{"formula": "Pd3IrLa2Si4", "sg": "P-4m2, tetragonal", "xc": "r2SCAN", "mean Bader basin volume (La) [Å³]": 20.4, "mean Bader basin volume (Ir) [Å³]": 23.0, "mean Bader basin volume (Pd) [Å³]": 19.8, "mean Bader basin volume (Si) [Å³]": 14.5}
{"formula": "Zn6Ag2Mg", "sg": "Immm, orthorhombic", "xc": "r2SCAN", "mean Bader basin volume (Mg) [Å³]": 6.3, "mean Bader basin volume (Ag) [Å³]": 18.0, "mean Bader basin volume (Zn) [Å³]": 16.8}
{"formula": "PdSr2Br", "sg": "P21/m, monoclinic", "xc": "r2SCAN+rVV10", "mean Bader basin volume (Sr) [Å³]": 21.9, "mean Bader basin volume (Pd) [Å³]": 37.3, "mean Bader basin volume (Br) [Å³]": 40.2}
{"formula": "BiCeTl2S4", "sg": "P2/m, monoclinic", "xc": "r2SCAN+rVV10", "mean Bader basin volume (Tl) [Å³]": 30.3, "mean Bader basin volume (Ce) [Å³]": 20.3, "mean Bader basin volume (Bi) [Å³]": 22.3, "mean Bader basin volume (S) [Å³]": 29.1}
{"formula": "Cs2MnI5", "sg": "P4/mmm", "xc": "r2SCAN+U+rVV10", "mean Bader basin volume (Cs) [Å³]": 39.9, "mean Bader basin volume (Mn) [Å³]": 12.7, "mean Bader basin volume (I) [Å³]": 48.8}
{"formula": "Pt2Ca3", "sg": "P-3m1, trigonal", "xc": "r2SCAN", "mean Bader basin volume (Ca) [Å³]": 15.0, "mean Bader basin volume (Pt) [Å³]": 40.0}
{"formula": "CrTaSi", "sg": "P-62m, hexagonal", "xc": "r2SCAN", "mean Bader basin volume (Ta) [Å³]": 14.0, "mean Bader basin volume (Cr) [Å³]": 11.5, "mean Bader basin volume (Si) [Å³]": 15.7}
{"formula": "BaMgGeS4", "sg": "Fdd2", "xc": "r2SCAN+rVV10", "mean Bader basin volume (Ba) [Å³]": 26.7, "mean Bader basin volume (Mg) [Å³]": 6.5, "mean Bader basin volume (Ge) [Å³]": 12.7, "mean Bader basin volume (S) [Å³]": 33.3}
{"formula": "Mn2LaBaO5", "sg": "P4/mmm, tetragonal", "xc": "r2SCAN+U", "mean Bader basin volume (Ba) [Å³]": 22.5, "mean Bader basin volume (La) [Å³]": 17.3, "mean Bader basin volume (Mn) [Å³]": 9.8, "mean Bader basin volume (O) [Å³]": 13.0}
{"formula": "ZnBa2Ge", "sg": "P21/m, monoclinic", "xc": "r2SCAN", "mean Bader basin volume (Ba) [Å³]": 33.3, "mean Bader basin volume (Zn) [Å³]": 32.1, "mean Bader basin volume (Ge) [Å³]": 40.6}
{"formula": "Ga2RbP5O16", "sg": "Pc, monoclinic", "xc": "r2SCAN", "mean Bader basin volume (Rb) [Å³]": 29.1, "mean Bader basin volume (Ga) [Å³]": 6.7, "mean Bader basin volume (P) [Å³]": 2.8, "mean Bader basin volume (O) [Å³]": 15.8}
{"formula": "Bi5Au2Ba4", "sg": "P2/m, monoclinic", "xc": "r2SCAN+rVV10", "mean Bader basin volume (Ba) [Å³]": 29.3, "mean Bader basin volume (Au) [Å³]": 32.1, "mean Bader basin volume (Bi) [Å³]": 41.4}
{"formula": "marinite Li2FeS2O8", "xc": "r2SCAN+U", "mean Bader basin volume (Li) [Å³]": 3.1, "mean Bader basin volume (Fe) [Å³]": 9.9, "mean Bader basin volume (S) [Å³]": 3.4, "mean Bader basin volume (O) [Å³]": 15.8}
{"formula": "RhTi3P2", "sg": "P-4m2, tetragonal", "xc": "r2SCAN", "mean Bader basin volume (Ti) [Å³]": 10.0, "mean Bader basin volume (Rh) [Å³]": 16.9, "mean Bader basin volume (P) [Å³]": 19.6}
{"formula": "Rb2BO3H", "sg": "Pnma, orthorhombic", "xc": "r2SCAN", "mean Bader basin volume (Rb) [Å³]": 26.0, "mean Bader basin volume (H) [Å³]": 1.5, "mean Bader basin volume (B) [Å³]": 1.9, "mean Bader basin volume (O) [Å³]": 18.4}
{"formula": "Sc5GeSb2", "sg": "Pnma, orthorhombic", "xc": "r2SCAN", "mean Bader basin volume (Sc) [Å³]": 13.9, "mean Bader basin volume (Ge) [Å³]": 33.7, "mean Bader basin volume (Sb) [Å³]": 37.6}
{"formula": "Ir2YSi2", "sg": "P4/nmm, tetragonal", "xc": "r2SCAN", "mean Bader basin volume (Y) [Å³]": 14.3, "mean Bader basin volume (Ir) [Å³]": 23.8, "mean Bader basin volume (Si) [Å³]": 10.5}
{"formula": "Cu2KCs3As2", "sg": "Pm, monoclinic", "xc": "r2SCAN+rVV10", "mean Bader basin volume (Cs) [Å³]": 36.8, "mean Bader basin volume (K) [Å³]": 23.4, "mean Bader basin volume (Cu) [Å³]": 22.2, "mean Bader basin volume (As) [Å³]": 39.7}
{"formula": "Ir2ZrHfLa", "sg": "I-4m2, tetragonal", "xc": "r2SCAN", "mean Bader basin volume (La) [Å³]": 23.2, "mean Bader basin volume (Hf) [Å³]": 15.5, "mean Bader basin volume (Zr) [Å³]": 15.0, "mean Bader basin volume (Ir) [Å³]": 29.8}
{"formula": "Ho2Cs3Br9", "sg": "R-3c, rhombohedral", "xc": "r2SCAN+rVV10", "mean Bader basin volume (Cs) [Å³]": 38.9, "mean Bader basin volume (Ho) [Å³]": 15.5, "mean Bader basin volume (Br) [Å³]": 39.2}
{"formula": "GaPt6Ca2B", "sg": "R-3m, rhombohedral", "xc": "r2SCAN", "mean Bader basin volume (Ca) [Å³]": 13.1, "mean Bader basin volume (Pt) [Å³]": 22.1, "mean Bader basin volume (Ga) [Å³]": 12.9, "mean Bader basin volume (B) [Å³]": 5.2}
{"formula": "Cu2Rh4Sr3", "sg": "C2/m, monoclinic", "xc": "r2SCAN", "mean Bader basin volume (Sr) [Å³]": 19.8, "mean Bader basin volume (Rh) [Å³]": 24.4, "mean Bader basin volume (Cu) [Å³]": 18.7}
{"formula": "NaAsTeO6", "sg": "P-31c, trigonal", "xc": "r2SCAN", "mean Bader basin volume (Na) [Å³]": 8.6, "mean Bader basin volume (As) [Å³]": 6.0, "mean Bader basin volume (Te) [Å³]": 8.7, "mean Bader basin volume (O) [Å³]": 14.7}
{"formula": "Bi2Tl3SbSe6", "sg": "C2/m, monoclinic", "xc": "r2SCAN+rVV10", "mean Bader basin volume (Tl) [Å³]": 30.1, "mean Bader basin volume (Bi) [Å³]": 24.0, "mean Bader basin volume (Sb) [Å³]": 22.7, "mean Bader basin volume (Se) [Å³]": 31.2}
{"formula": "GaIrLa", "sg": "Pnma, orthorhombic", "xc": "r2SCAN", "mean Bader basin volume (La) [Å³]": 20.7, "mean Bader basin volume (Ir) [Å³]": 25.9, "mean Bader basin volume (Ga) [Å³]": 16.0}
{"formula": "OsZnCu2O6", "sg": "C2/c, monoclinic", "xc": "r2SCAN+U", "mean Bader basin volume (Cu) [Å³]": 11.8, "mean Bader basin volume (Zn) [Å³]": 8.7, "mean Bader basin volume (Os) [Å³]": 9.4, "mean Bader basin volume (O) [Å³]": 11.8}
{"formula": "Au2Sb3", "sg": "R-3m, rhombohedral", "xc": "r2SCAN+rVV10", "mean Bader basin volume (Au) [Å³]": 22.8, "mean Bader basin volume (Sb) [Å³]": 24.7}
{"formula": "TiAl3-type InPd3", "xc": "r2SCAN", "mean Bader basin volume (Pd) [Å³]": 16.4, "mean Bader basin volume (In) [Å³]": 14.7}
{"formula": "VHI4", "sg": "C2/c, monoclinic", "xc": "r2SCAN+U+rVV10", "mean Bader basin volume (V) [Å³]": 11.6, "mean Bader basin volume (H) [Å³]": 5.4, "mean Bader basin volume (I) [Å³]": 44.5}
{"formula": "Co3Na5F14", "sg": "P21/c, monoclinic", "xc": "r2SCAN+U", "mean Bader basin volume (Na) [Å³]": 8.5, "mean Bader basin volume (Co) [Å³]": 7.2, "mean Bader basin volume (F) [Å³]": 14.8}
{"formula": "Sn2Ba4F", "sg": "I4/mmm, tetragonal", "xc": "r2SCAN", "mean Bader basin volume (Ba) [Å³]": 32.2, "mean Bader basin volume (Sn) [Å³]": 62.9, "mean Bader basin volume (F) [Å³]": 15.6}
{"formula": "C4H7O2N", "sg": "P21", "xc": "r2SCAN+rVV10", "mean Bader basin volume (C) [Å³]": 8.0, "mean Bader basin volume (H) [Å³]": 5.0, "mean Bader basin volume (O) [Å³]": 17.5, "mean Bader basin volume (N) [Å³]": 12.1}